Computed values

crystal; case; functional; remark; result
CHCHC adsorbed on the Si-terminated Mo₅Si₃(110) surface; -; r2SCAN+rVV10//rev-vdW-DF2; the same calculation in rev-vdW-DF2 missed its lab check; formation energy w.r.t. CH₄(g) + H₂(g) 4.02 eV
SiIOCH(CH2N(CH3)2)(CH3) adsorbed on Ni/Si-terminated NiSi(010) (axes b < a < c); -; rev-vdW-DF2; "this method missed its lab check; some starts fell apart, so it may be short-lived"; formation energy (against CH4(g), NH3(g), H2O(g), SiH4(g), HI(g) and H2(g)) 0.73 eV
oxygen interstitial defect in a-Ga-Zn-O, Ga/Zn = 2/1; at a site where it rests at charge 0 as a peroxide ion, with O bonded to Ga at 1.95 Å, Zn at 2.03 Å, Ga at 2.03 Å, and O bonded to Ga at 1.99 Å, Zn at 2.22 Å, Fermi level at the conduction band minimum, against ½O2; HISS; "a learned potential made the glass; not checked against measurements, and a related check on crystals missed; one site in one model; includes a lasting rearrangement of the glass"; E_form, charge state -2 -3.14 eV
Al(CH₃)₂ on the mixed aluminum/ruthenium-terminated RuAl (110) surface; -; RPBE//rev-vdW-DF2; "the same calculation in rev-vdW-DF2 missed its lab check; some starts fell apart, so it may be short-lived"; formation energy E_f with respect to solid aluminum and gaseous CH₄ and H₂ 0.32 eV
atomic Si adsorbed on Si-terminated C54-TiSi2(111) precovered with 8.8 Si per nm²; 1.82 nm² cell; optB88-vdW//rev-vdW-DF2; "the same calculation in rev-vdW-DF2 missed its lab check on clean surfaces; the search may have missed a lower arrangement of the layer"; formation energy w.r.t. SiH₄(g) + H₂(g) 0.03 eV
CHN(CH)CH₂CHN on the mixed cobalt/silicon-terminated CoSi₂ (110) surface; -; optB88-vdW//rev-vdW-DF2; the same calculation in rev-vdW-DF2 missed its lab check; energy of formation from CH₄(g), NH₃(g) and H₂(g) 4.99 eV
O interstitial near the amorphous HfO₂/amorphous In₂O₃ interface; 1.0 Å into the amorphous In2O3 from interface 1, bonded to 1 Hf + 2 In at charge +2, bonded to 2 Hf + 2 In at charge -2, Fermi level at the VBM of amorphous In2O3, against O2 molecules; HISS; "one site in one model; not converged with the cell's size; not checked against measurements"; E_form(q = +1) -0.51 eV
incoming H atom adsorbed on Mo(110) with 12.5 CO per nm² already on the surface; 1.12 nm² cell; optB88-vdW//rev-vdW-DF2; the same calculation in rev-vdW-DF2 missed its lab check on clean surfaces; "formation energy w.r.t. H₂ gas -0.33 eV; adsorption energy relative to that on the clean surface (positive = destabilized) 0.35 eV"
COOH on Ir(211) at an initial Cp coverage of 1.6 nm⁻²; 1.82 nm² cell; RPBE//rev-vdW-DF2; the same calculation in rev-vdW-DF2 missed its lab check on clean surfaces; energy of formation from H₂O(g), CH₄(g) and H₂(g) 1.30 eV
vacancy on the Ga site near the interface of HfO₂ and GaN (0001); 1.6 Å into the GaN from interface 2, the N face, (000-1), of GaN against HfO2, at a site bonded to 4 N, Fermi level at the VBM of GaN, against α-Ga; HSE06 hybrid DFT; "one site in one model; includes a wider rearrangement of the stack; not converged with the cell's size; a hybrid's energy for a metal is a doubtful reference; not checked against measurements"; E_form(q = -3) 10.81 eV
CH3C(O)O adsorbed on Pt(111); -; RPBE//rev-vdW-DF2; the same calculation in rev-vdW-DF2 missed its lab check; energy of formation from CH₄(g), H₂O(g) and H₂(g) 3.09 eV
AlH(CH₃)₂Cl adsorbed on the Al-terminated NiAl(100) surface; -; RPBE//rev-vdW-DF2; "the same calculation in rev-vdW-DF2 missed its lab check; a bond is so stretched that an adsorbate may be little more than its pieces; some starts fell apart, so it may be short-lived"; formation energy relative to Al(s), CH₄(g), HCl(g) and H₂(g) -1.09 eV
near-interface H interstitial at Al₂SiO₅ on GaN(0001); 2.4 Å into the GaN from interface 2, the N face, (000-1), of GaN against Al2SiO5, bonded to 1 Ga + 1 N at charge +1, bonded to 2 Ga at charge -1, Fermi level at the VBM of GaN, against H2 molecules; r2SCAN meta-GGA; "one site in one model; not checked against measurements"; "E_form(q = +1) -1.03 eV; E_form(q = 0) 2.83 eV; E_form(q = -1) 4.16 eV"
interstitial O near the interface of SiO2 on Si3N4; 1.4 Å into the amorphous Si3N4 from interface 2, bonded to 2 Si at charge +2, bonded to 2 Si at charge -2, Fermi level at the VBM of amorphous Si3N4, against O2 molecules; HISS; "one site in one model; includes a wider rearrangement of the stack; the defect moves or rebonds away from this site; not converged with the cell's size; its depth differs with its charge; not checked against measurements"; E_form(q = +2) -1.90 eV